First-principles data

Q: What does r2SCAN give for BaAs2O6 (P-31m)?
A: The density is 5.22 g/cm³, the energy above competing phases is -48 meV/atom and the cohesive energy is 4.67 eV/atom.

Q: What does r2SCAN give for orthorhombic InPt3Mg4Nd (Amm2, orthorhombic) (remark: 4f levels left out)?
A: The theoretical band gap is 0.0 eV.

Q: What does r²SCAN+rVV10 give for orthorhombic CuLuGeSe4 (Imma, orthorhombic)?
A: The bulk modulus is 69 GPa.

Q: What does r2SCAN give for hexagonal ZnV3Hf2 (P63/mmc, hexagonal)?
A: The formation energy is -0.1 eV per atom.